anatase TiO2 (101) (bulk I41/amd, free-standing slab, 4 cation layers) (2×1 in-plane cell, uptake of 1 H2O per face per 39 Å²) was studied in r2SCAN on r2SCAN+rVV10 geometries (remark: not checked against measurements; these methods wrongly put other TiO2 phases below rutile), where its formation energy from bulk rutile (P42/mnm) and free H2O molecules at 0 K equals 45.4 meV per cation and its total energy of the uncleaved crystal relative to that of bulk rutile (space group P42/mnm) equals -42.5 meV per cation.